Task: estimate the HSE06 result for Fr₃At₂IBr₃Cl₃ (space group Cm) (remark: doubtful: it includes the strain energy of another functional's geometry).
Answer: mixing enthalpy with respect to R3m FrIBrCl and R3m FrAtBrCl -0.117 meV per atom